Computed values

According to r²SCAN, BaLu2V2O7 in Imm2 has a maximum local spin moment of 1.800 μB.